Simulation summary

gaseous MnCp(CO)(NH3)⁺, sextet, cation of: ammine(carbonyl)(cyclopentadienyl)manganese / ωB97M-V//ωB97X-D3(BJ) (remark: a ground state's spin is unsure) / electronic energy of the quartet relative to the sextet: 0.26 eV